crystal & space group & case & theory & result \\
\hline
Li2 S2 Se1 U1 & C2/m, monoclinic & - & r2SCAN & E$_{form}$ -1.6 eV per atom \\
intermetallic SrCa$_2$Ga & Cmcm, orthorhombic & - & r2SCAN & plasma frequency 1.39 eV; RMS Fermi velocity 2.69 ×10⁵ m/s; product of electrical resistivity ρ and carrier mean free path λ 76.0 ×10⁻¹⁶ Ω m²; lowest Drude plasma frequency 1.24 eV; max. plasma freq. 1.46 eV; product of bulk resistivity and mean free path (ρ$_{0λ}$) along the optimal axis 72.5 ×10⁻¹⁶ Ω m² \\
rubidium lithium iridium hydride (Rb$_2$LiIrH$_6$) & P$\bar{3}$m1, trigonal & Mössbauer signal from 193Ir nuclei & r2SCAN & δ(Ir) relative to metallic Ir 0.21 mm/s \\
Sc2Ni3PtGa2 & P3m1 & - & r2SCAN & σ$_{abs}$/V for a small spherical nanoparticle in water at λ = 400–700 nm 19 μm²/μm³; σ$_{abs}$/V for a small spherical nanoparticle in water at λ = 700–1350 nm 5.7 μm²/μm³ \\